According to DD-PBE0 on HSE06 geometries, a Ta-for-Hf substitution complexed with a C-for-O substitution (TaHf–CO) in monoclinic HfO2 in P21/c, monoclinic (charge -2, spin 1/2, on the O site with 4 Hf at a mean 2.20 Å, about C1 symmetry, nucleus: Ta with 1 C at 2.03 Å and 6 O at 2.08 to 2.28 Å, part of the defect and with the most spin) (remark: transition-metal guests' couplings missed their lab check; the orbital term is left out, and may be large; the isotropic part lacks core polarization) has an axial ¹⁸¹Ta hyperfine coupling b (A∥ = a + 2b) of -59.8 MHz.

According to r²SCAN, Mg substituting for Al at the Σ5 (310)[001] symmetric tilt grain boundary in θ-CuAl2 (most stable site, one solute atom per 0.91 nm²) has a shortest Mg-Al distance from the solute of 2.76 Å, a shortest Mg-Cu distance from the solute of 2.89 Å, a Bader charge of the Mg solute of 1.57 e and a Voronoi volume of the Mg solute of 18.1 Å³.